Computed values

Crystal; Case; Theory; Remark; Shortest bond from adsorbate Ge to surface Ir [Å]
GeCl4(ads) on clean Ir(111); molecular adsorption, coverage 0.98 nm⁻²; rev-vdW-DF2; "partly dissociated, with a bond stretched by over 18%; at best metastable, as a reacted form is lower in r2SCAN+rVV10"; 2.44